DFT results

Calculations on monoclinic Al₂S₃ (C2/m) with HSE06 yield a theoretical Eg (direct) of 2.790 eV. In the lab, Al2S3 (α, P61) shows a band gap of 4.1 eV (300 K). Calculations on Pb7STe6 (R-3m) with r²SCAN yield a formation enthalpy of -0.53 eV per atom. With r²SCAN, we obtain for NbAu (Cmme) a mean density of states in a window of roughly ±0.2 eV centred on EF of 0.633 states/eV per atom and a ⟨vF⟩ of 5.256 10⁵ m/s. Calculations on cubic InAu₂ (Fd3̄m) with MS-PBEl yield a formation enthalpy of -0.08 eV per atom. Calculations on orthorhombic MoHf₂Si₆ (C222) with PBEsol yield a theoretical band gap of 0.00 eV. With r²SCAN, we obtain for CsRbCa2P2 (P4mm) a lowest ω_opt(Γ) (< 0 if imaginary) of 51.70 cm-1, a direction-averaged lattice contribution to the thermal conductivity at room temperature of 2.120 W/(m K), a phonon thermal conductivity κph in the plane normal to c at room temperature of 2.768 W/(m K), a κL along the c axis at room temperature of 0.825 W/(m K) and a direction-averaged lattice contribution to the thermal conductivity at room temperature with every element isotopically pure of 2.145 W/(m K). Calculations on tetragonal MgNaRbSe₂ (I4̄m2) with RS-DDH yield a theoretical band gap of 3.48 eV. With PBEsol, we obtain for rhombohedral HgSnS₂ (R3m) (remark: without LO-TO splitting) a top zone-centre optical mode of 294 cm-1. With LDA, we obtain for monoclinic ordered HgS₀.₄Se₀.₂Te₀.₄ (C2/m) a mean density of states in a window of roughly ±0.2 eV centred on EF of 0.425 states/eV per atom. With LDA (VWN), we obtain for Y2H2ClI3 (P3m1) a theoretical Eg (direct) of 3.056 eV. With r²SCAN, we obtain for triclinic SnPt₅ (P1̄) a mean density of states in a window of roughly ±0.4 eV centred on EF of 0.748 states/eV per atom. Calculations on tetragonal Ga₂NAs (P4̄m2) with r²SCAN yield an a of 3.632 Å, a unit-cell parameter c of 9.887 Å, a calculated density of 5.816 g/cm³, a mean nearest-neighbour (NN) spacing of 2.165 Å, a shortest center-to-vertex distance in the Ga coordination polyhedron of 2.030 Å and a distance from gallium to the furthest atom in its first coordination sphere of 2.364 Å. With r²SCAN, we obtain for triclinic GaB₄As₃PSb (P1) (under uniaxial strain of -1.6% in the [100] direction) a lowest ω_opt(Γ) (< 0 if imaginary) of 150.8 cm-1, an average high-frequency dielectric constant of 10.50 and an orientationally averaged refractive index in the long-wavelength limit of 3.240. With r2SCAN+SOC, we obtain for InGaAl4P2Bi4 (Cm) (remark: doubtful: the gap is so narrow that the bands may be crossed or inverted) a theoretical band gap of 0.08 eV. Calculations on triclinic Al₂Be₂Si₂P₅N (P1) (under uniaxial strain of -2.4% in the [100] direction) with TM yield a theoretical Eg (direct) of 0.979 eV. Calculations on orthorhombic ZnBe₃RbPAs₂ (Pmm2) with PBEsol+D3(BJ)+U yield a theoretical band gap of 0.33 eV. With r²SCAN, we obtain for delafossite InCuO₂ (under uniaxial strain of +1% in the [0001] direction) a lowest ω_opt(Γ) (< 0 if imaginary) of 122.7 cm-1, a direction-averaged lattice contribution to the thermal conductivity at room temperature of 31.24 W/(m K), a phonon thermal conductivity κph in the plane normal to c at room temperature of 25.93 W/(m K), a κL along the c axis at room temperature of 41.87 W/(m K) and a direction-averaged lattice contribution to the thermal conductivity at room temperature with every element isotopically pure of 32.00 W/(m K). With HISS, we obtain for CoSb2-type IrN₂ (under biaxial strain of -2.4% in the (010) plane) a volume of 8.5 Å^3/atom. With r²SCAN, we obtain for La6P2Se3S (C2) a lowest ω_opt(Γ) (< 0 if imaginary) of 81.99 cm-1. With LDA, we obtain for trigonal GaHgSTe (P3̄m1) a formation enthalpy of -0.31 eV per atom. Calculations on BaSr4N2S2 (C2/m) with r2SCAN+SOC yield a me* of 0.34 m₀. With PBEsol, we obtain for monoclinic GaAl₂In₃N₆ (C2/m) a lowest ω_opt(Γ) (< 0 if imaginary) of 132.9 cm-1. Calculations on monoclinic ZrK₂Cl₂I₄ (C2/m) with r2SCAN+D3(BJ)-ATM yield an average high-frequency dielectric constant of 3.787 and an orientationally averaged refractive index in the long-wavelength limit of 1.946. With GW (G₀W₀@r2SCAN), we obtain for orthorhombic ordered W₀.₂₅Mo₀.₇₅Te₂ (Imm2) (under biaxial strain of +1.5% in the (010) plane) a theoretical Eg (direct) of 1.211 eV.